{"compound": "cubic ScB3N4", "space_group": "P-43m, cubic", "system": "P-42m-ordered", "method": "PBEsol", "median optical excitation energy [eV]": 8.059}
{"compound": "2H-WSe2", "method": "HSE06", "median optical excitation energy [eV]": 4.922}
{"compound": "rhombohedral KBa2O6Br", "space_group": "R-3, rhombohedral", "method": "revTPSS", "median optical excitation energy [eV]": 9.306}
{"compound": "hexagonal MgMoN2", "space_group": "P6_3/mmc, hexagonal", "system": "+3% shear, axes [11-20] and [0001]", "method": "mTASK", "median optical excitation energy [eV]": 5.416}